Calculations on CF3 on clean Ru(0001) (not dissociated, surface concentration 0.99E14 cm-2) with vdW-DF2 yield a shortest bond from adsorbate C to surface Ru of 2.15 Å.